Simulation summary

C<sub>4</sub>MoTa<sub>2</sub>W (space group P3m1), (11-20) face, slab thickness = 7.4 Å | HSE06 | DOS near E<sub>F</sub> (about ±0.2 eV): 0.374 states/eV per atom
Y5Bi4Te (space group I4/m), (110) surface, 13.9 Å film | LDA | DOS near E<sub>F</sub> (about ±0.2 eV): 0.264 states/eV per atom